Simulation summary

CH3C(CH)C(CH2)CH3 adsorbed on RuAl(110) exposing both Al and Ru atoms by rev-vdW-DF2 -> shortest interfacial C–Ru bond, adsorbate C to surface Ru 2.10 Å, shortest interfacial C–Al bond, adsorbate C to surface Al 2.21 Å, maximum C-C bond length within the adsorbate 1.51 Å
Ru(CH2CHCH2)2(cod) adsorbed on Ru(0001) precovered with 1.9 CH2CHCH2 per nm², 1.59 nm² cell, cod: 1,5-cyclooctadiene by rev-vdW-DF2 -> shortest interfacial C–Ru bond, adsorbate C to surface Ru 2.27 Å, shortest interfacial H–Ru bond, adsorbate H to surface Ru 1.99 Å, max. Ru-C bond length (adsorbate) 2.32 Å, maximum C-C bond length within the adsorbate 1.54 Å, max. C-H bond length (adsorbate) 1.15 Å